Computed values

Crystal & System & Theory & Remark & Cl 2p3/2 CLS relative to gas-phase TaCl5 (Cl bonded to Ta, averaged over 5 atoms) [eV] \\
\hline
bare (001) surface of monoclinic HfO2 & Cl atom (bonded to Ta; Cl-Ta 2.33 Å) of intact adsorbed TaCl5, coverage 0.95 per nm² & HSE06 ΔSCF on r2SCAN+rVV10 geometries & not checked against measurements; the surface is metastable, as it has a lower form; at best metastable, as a reacted form is lower & -1.06 \\